amorphous InGaZnO4, O atom (bonded to 2 In, 1 Ga and 1 Zn; 2.85 Å from the defect) at interstitial H (charge +1; as a hydroxyl; nearest metals Zn at 2.2 Å, Ga at 2.4 Å, In at 2.7 Å, Ga at 2.8 Å and In at 2.9 Å)
functional: r2SCAN
remark: not checked against measurements; a learned potential made the glass; without the cell's charged background, about 0.2 eV higher per unit of positive charge; with the core hole its sign may differ
initial-state O 1s binding-energy shift (relative to its element's mean in the defect-free film): 0.53 eV
initial-state O 1s binding-energy shift (relative to the same atom without the defect): 0.15 eV